InBP2 (#160), neutral H at an interstitial site (H_i), vs. pure elements, 28 atoms/cell; PET-MAD-S 1.6 (machine-learned potential); defect formation energy 0.17 eV